Q: What does DFT-PBEsol give for Mn substituting for Rh in CaRhN (P42/mmc) (1 in 8)?
A: The density of states within about 0.4 eV of the Fermi level is 0.428 states/eV per atom, the spin polarisation near the Fermi level is -0.77 %, the net spin moment of the cell is 2.516 μB and the largest spin moment on one atom is 2.419 μB.

Task: estimate the DFT-PBEsol result for Zn substituting for Ag in Au3Ag2In3 (P6_3/mcm, No. 193) (1 in 8).
Answer: density of states within about 0.4 eV of the Fermi level 0.284 states/eV per atom